La$_2$Ni$_3$Si$_2$, film with its surfaces parallel to the (001) planes, thickness: approx. 12 Å, indexing: ordered cell, substitution: Pt for outermost Ni | r2SCAN | density of states within about 0.2 eV of the Fermi energy: 0.579 states/eV per atom
Ti$_2$TaGe(110) surface (#123), thickness t = 7.0 Å | MGGAC | density of states within about 0.2 eV of the Fermi energy: 0.828 states/eV per atom
BaAuGa$_2$(001) surface (#63), thickness t = 3.6 Å | r2SCAN | density of states within about 0.2 eV of the Fermi energy: 1.087 states/eV per atom
LaRhNiP$_2$(100) surface (#129), thickness t = 10.2 Å | PBEsol | density of states within about 0.2 eV of the Fermi energy: 0.480 states/eV per atom